DFT results

Within optB88-vdW, ordered Ga₀.₅Al₀.₅Sb (Ima2) is found to have an electron effective mass m* of 0.05 m_0.

AlSb (+3% (110) biaxial strain, out-of-plane dimension fixed) was studied in PBE, where its electron effective mass m* equals 0.05 m_0. Measurements on unstrained AlSb (F-43m) find an electron mass of 0.39 m_e (300 K).

ordered Sc₀.₅Al₀.₅N (R3m) was studied in WC, where its electron effective mass m* equals 1.76 m_0.

Within PBEsol, Y₂InGaO₆ (P-6m2) (+0.5% (10-10) biaxial strain) is found to have an electron effective mass m* of 0.37 m_0.

Within r2SCAN+D3(BJ), ordered MoS₁.₅Te₀.₅ (P3m1) (-4.5% (0001) biaxial strain, out-of-plane dimension fixed) is found to have an electron effective mass m* of 0.48 m_0.

BaSrMoWO₈ (I-4) (lattice fixed to that of BaCaMoWO₈) was studied in PBEsol, where its electron effective mass m* equals 2.16 m_0.

Pb2CO3Br2 (P4/mbm) (at 5 GPa) was studied in LAK, where its electron effective mass m* equals 0.53 m_0.

Within PBE+D3(BJ), In₄Ga₄S₃Se₅ (P3m1) is found to have an electron effective mass m* of 0.12 m_0.

Within PBEsol, Ga₂AlN₃ (P3m1) (-1% (11-20) biaxial strain) is found to have an electron effective mass m* of 0.22 m_0.

Within WC, cubic perovskite LaAlO₃ (applied [001]–[110] shear of +3.38%) is found to have an electron effective mass m* of 0.52 m_0.

Within PBEsol, Li₃TaSe₂Te₂ (Cmm2) (remark: doubtful) is found to have an electron effective mass m* of 1.33 m_0.

A two-dimensional structure of CdF₂ (uniaxial strain of +0.8% parallel to the shortest primitive vector) was studied in PBE, where its electron effective mass m* equals 0.55 m_0.